Simulation summary

| Crystal | Symmetry | Method | Result |
|---|---|---|---|
| PbMnPuO6 | No. 163 | r²SCAN | magnetic moment 0.6 μB per atom |
| HfVInC | No. 187 | r²SCAN | sizes of spin moments (with spin-orbit coupling, V) 0.75 μB |
| Sc2MgAl | No. 123 | r²SCAN | interband ε2 (0.5 eV) 4.8; interband ε2 (0.75 eV) 8.2; interband ε2 (1 eV) 15; interband ε2 (1.25 eV) 25; interband ε2 (1.5 eV) 30; interband ε2 (2 eV) 23 |
| Nb2Ru3Ge2 | No. 160 | r²SCAN | distance to the next valence band 0.00 eV |